When manganese at a substitutional site in germanium (at the measured lattice, charge -1, spin 2, about Cs symmetry, nucleus: Ge with 4 Ge at 2.43 to 2.45 Å, 4.04 Å from the atom with the most spin) is calculated with DD-PBE0 on HSE06 geometries, the net spin on the atom (in its Voronoi cell) is 0.008 electrons.
When the reaction Pt(CH3)2(CO)2* → Pt(CH2)(CH3)(CO)2* + H* on Si-terminated PtSi(011) (axes b < a < c) precovered with 3.8 CH3 per nm² (1.58 nm² of surface per periodic cell) is calculated with r2SCAN+rVV10//rev-vdW-DF2 (remark: the same calculation in rev-vdW-DF2 missed its lab check on clean surfaces' barriers), the activation barrier from the adsorbed reactant is 1.35 eV, the energy of the transition state relative to the gas-phase reactant is -0.19 eV and the energy of the transition state less that on the clean surface, both relative to the gas is 0.85 eV.
When a single Co adatom on Ru(0001) with a quarter monolayer of N is calculated with transition-state theory on RPBE with PBEsol's prefactor (remark: not checked against measurements; the added element's arrangement is assumed), the rate per path of hopping in the easiest direction (25 °C) is 1.3e+06 s⁻¹, the rate per path of hopping in the easiest direction (100 °C) is 2.7e+07 s⁻¹, the rate per path of hopping in the easiest direction (250 °C) is 8.9e+08 s⁻¹ and the rate per path of hopping in the easiest direction (400 °C) is 6.1e+09 s⁻¹.
When a C atom (in a molecule with no bond to the surface; bonded to 3 H and C; one of 2 alike) of intact adsorbed SiMe3(NEt2) on hydroxylated α-Al2O3(0001), with 15.3 bridging OH per nm² (coverage 0.73 per nm²) is calculated with r2SCAN ΔSCF on r2SCAN+rVV10 geometries (remark: its lab check passed, but had no case like this), the core-level C 1s binding energy (from the vacuum level of the adsorbate-free surface, calibrated to one measured line) is 289.61 eV.
We ran r2SCAN+rVV10 + harmonic transition-state theory on rescaled rev-vdW-DF2 geometries and vibrations on inward hopping of N at the Cu (110) facet (from the most stable adsorbed state of N to its most stable absorbed state at depth ≤ 2.15 Å, at 1.8 atoms/nm²) (remark: the same calculation in rev-vdW-DF2 missed its lab check) and found that its log10 of the rate constant in s⁻¹ (200 °C) is 4.8, its log10 of the rate constant in s⁻¹ (300 °C) is 6.2 and its log10 of the rate constant in s⁻¹ (400 °C) is 7.2.
We ran r2SCAN + a Boltzmann size-effect model on CdPt2Ca2 (Immm, No. 71) ((110)-oriented single crystal, current in the (110) plane at 90° to [1-11], completely diffuse boundary scattering at the surfaces) (remark: not checked against measurements; its bulk resistivity comes from a calculation that missed its lab check) and found that its thin-film resistivity at 295 K (5 nm thick) is 29.4 μΩ cm, its thin-film resistivity at 295 K (10 nm thick) is 20.5 μΩ cm and its thin-film resistivity at 295 K (20 nm thick) is 15.8 μΩ cm.
When hydrogen in an interstitial position next to a tantalum-for-zirconium substitution in monoclinic zirconium oxide (P21/c, No. 14) (charge +1, spin 1/2, about C1 symmetry, nucleus: Zr with 7 O at 2.05 to 2.25 Å, 3.4 Å from the atom with the most spin) is calculated with r2SCAN on HSE06 geometries (remark: hardly checked against measurements for such a metal; this charge is never the stable one; the isotropic part is numerically unsure by about 3 MHz; the isotropic part lacks core polarization; in a test radical the isotropic part was over 25% off the all-electron value), the isotropic ⁹¹Zr hyperfine coupling a is -9.93 MHz.
When Ti on Si's site next to interstitial H in 4H-SiC (P63mc) (4H polytype, charge +1, on the Si site with 4 C at 1.88 to 1.89 Å, atom: C with 1 H at 1.08 Å and 3 Si at 1.87 Å, 1.1 Å from the defect) is calculated with PBEsol ΔSCF on r2SCAN geometries (remark: such values missed their lab check; it made C-H's shift too negative), the core-level C 1s binding-energy shift (relative to the same site in the perfect crystal) is 0.73 eV and the core-level C 1s binding-energy shift (relative to the mean over C's sites in the perfect crystal) is 0.76 eV.